Computed values

Li2FeGeO4 (space group Pmn21, #31) by r2SCAN+U shifted to the HSE06 gap => refractive index at 589 nm (along a) 1.81, refractive index at 589 nm (along b) 1.80, refractive index at 589 nm (along c) 1.81
CsNaPbS2 (space group C2/m) by r2SCAN+rVV10 shifted to the HSE06 gap => refractive index at 589 nm (at 36° from a) 2.23, refractive index at 589 nm (at 40° from c) 2.40, refractive index at 589 nm (along b) 2.45
CsMgAuSe2 (space group Cmme, #67) by r2SCAN+rVV10 shifted to the HSE06 gap => refractive index at 589 nm (along a) 2.36, refractive index at 589 nm (along b) 2.34, refractive index at 589 nm (along c) 2.44
Li4PbCrO6 (space group C2, #5) by r2SCAN shifted to the HSE06 gap => refractive index at 589 nm (at 5° from c) 2.02, refractive index at 589 nm (at 31° from a) 2.19, refractive index at 589 nm (at 22° from b) 2.37
Li4IrO5 (space group P-1) by r2SCAN shifted to the HSE06 gap => refractive index at 589 nm (at 22° from b) 2.72, refractive index at 589 nm (at 54° from a) 3.01, refractive index at 589 nm (at 38° from c) 3.24
Ra3Bi2O6 (space group I4/mmm, #139) by r2SCAN shifted to the HSE06 gap => refractive index at 589 nm (across c) 2.65, refractive index at 589 nm (along c) 2.34
GaCrWO6 (space group P42nm, #102) by r2SCAN+U shifted to the HSE06 gap => refractive index at 589 nm (across c) 2.35, refractive index at 589 nm (along c) 2.47
Cs2PtHgH6 (space group P-3m1, #164) by r2SCAN shifted to the HSE06 gap => refractive index at 589 nm (across c) 1.78, refractive index at 589 nm (along c) 1.83
Ca2ZrMoO6 (space group P-1) by r2SCAN+U shifted to the HSE06 gap => refractive index at 589 nm (at 49° from c) 2.22, refractive index at 589 nm (at 11° from a) 2.30, refractive index at 589 nm (at 15° from b) 2.31
C13H13ClN4O (space group P-1) by r2SCAN+rVV10 shifted to the HSE06 gap => refractive index at 589 nm (at 11° from c) 1.65, refractive index at 589 nm (at 51° from a) 1.88, refractive index at 589 nm (at 37° from b) 2.13
CsRbNaBi (space group P63mc, #186) by r2SCAN+rVV10 shifted to the HSE06 gap => refractive index at 589 nm (across c) 3.05, refractive index at 589 nm (along c) 3.28
Ra3Am2O5Te (space group Pmmm) by r2SCAN shifted to the HSE06 gap => refractive index at 589 nm (along a) 2.16, refractive index at 589 nm (along b) 2.14, refractive index at 589 nm (along c) 2.21
C11H20Cl3GaN2 (space group P-1, #2) by r2SCAN+rVV10 shifted to the HSE06 gap => refractive index at 589 nm (at 6° from c) 1.62, refractive index at 589 nm (nearly perpendicular to the bc plane) 1.71, refractive index at 589 nm (at 11° from b) 1.73
CaMn2F6 (space group P42/mnm) by r2SCAN+U shifted to the HSE06 gap => refractive index at 589 nm (across c) 1.47, refractive index at 589 nm (along c) 1.49
IrSeI (space group C2/m) by r2SCAN+rVV10 shifted to the HSE06 gap => refractive index at 589 nm (at 11° from a) 3.64, refractive index at 589 nm (at 20° from c) 4.46, refractive index at 589 nm (along b) 4.65
RbEuZrF7 (space group Cmcm, #63) by r2SCAN shifted to the HSE06 gap => refractive index at 589 nm (along a) 1.58, refractive index at 589 nm (along b) 1.59, refractive index at 589 nm (along c) 1.90
NaTl3Mn2Cl8 (space group P-3m1, #164) by r2SCAN+U+rVV10 shifted to the HSE06 gap => refractive index at 589 nm (across c) 1.85, refractive index at 589 nm (along c) 1.96
C19H18O (space group C2, #5) by r2SCAN+rVV10 shifted to the HSE06 gap => refractive index at 589 nm (at 38° from c) 1.81, refractive index at 589 nm (at 49° from a) 2.03, refractive index at 589 nm (along b) 2.09
Mg2Al2Te2S3 (space group P-3m1) by r2SCAN+rVV10 shifted to the HSE06 gap => refractive index at 589 nm (across c) 2.54, refractive index at 589 nm (along c) 2.47
KIn2WF8 (space group C2/m, #12) by r2SCAN+U shifted to the HSE06 gap => refractive index at 589 nm (along c) 0.11, refractive index at 589 nm (along b) 1.69, refractive index at 589 nm (perpendicular to the bc plane) 1.71
Tl3NdSb2Se6 (space group C2/m, #12) by r2SCAN+rVV10 shifted to the HSE06 gap => refractive index at 589 nm (at 52° from c) 4.94, refractive index at 589 nm (along b) 5.10, refractive index at 589 nm (at 34° from a) 5.19
BaBiSe3 (space group C2/m, #12) by r2SCAN+rVV10 shifted to the HSE06 gap => refractive index at 589 nm (along b) 3.60, refractive index at 589 nm (at 34° from a) 3.65, refractive index at 589 nm (at 12° from c) 3.96
Ag3B5O9 (space group P212121, #19) by r2SCAN shifted to the HSE06 gap => refractive index at 589 nm (along a) 1.87, refractive index at 589 nm (along b) 1.87, refractive index at 589 nm (along c) 1.91
Tl2Pt3SnS6 (space group P-3m1, #164) by r2SCAN shifted to the HSE06 gap => refractive index at 589 nm (across c) 3.55, refractive index at 589 nm (along c) 3.85
AgF2 (space group Cmce) by r2SCAN+rVV10 shifted to the HSE06 gap => refractive index at 589 nm (along a) 2.81, refractive index at 589 nm (along b) 1.77, refractive index at 589 nm (along c) 2.65
K3Ce3HfS8 (space group R-3m, #166) by r2SCAN+rVV10 shifted to the HSE06 gap => refractive index at 589 nm (across c) 2.16, refractive index at 589 nm (along c) 1.98
C6H17GeN3S3 (space group P-1, #2) by r2SCAN+rVV10 shifted to the HSE06 gap => refractive index at 589 nm (at 27° from b) 1.86, refractive index at 589 nm (at 39° from a) 1.90, refractive index at 589 nm (at 16° from c) 1.95
K3Y2InS6 (space group C2/m, #12) by r2SCAN+rVV10 shifted to the HSE06 gap => refractive index at 589 nm (perpendicular to the ab plane) 2.21, refractive index at 589 nm (along a) 2.37, refractive index at 589 nm (along b) 2.37
HgSO4·3H2O (space group Cc, #9) by r2SCAN+rVV10 shifted to the HSE06 gap => refractive index at 589 nm (at 18° from a) 1.64, refractive index at 589 nm (along b) 1.65, refractive index at 589 nm (at 21° from c) 1.66
Tl2PaI2Cl4 (space group C2/m, #12) by r2SCAN+rVV10 shifted to the HSE06 gap => refractive index at 589 nm (at 34° from a) 1.85, refractive index at 589 nm (along b) 1.94, refractive index at 589 nm (at 39° from c) 2.02
YP7 (space group P21/c, #14) by r2SCAN shifted to the HSE06 gap => refractive index at 589 nm (at 12° from a) 4.22, refractive index at 589 nm (at 27° from c) 4.43, refractive index at 589 nm (along b) 4.70
BaBiO2(NO3) (space group Cm, #8) by r2SCAN shifted to the HSE06 gap => refractive index at 589 nm (nearly perpendicular to the ab plane) 1.90, refractive index at 589 nm (along b) 1.91, refractive index at 589 nm (at 8° from a) 1.94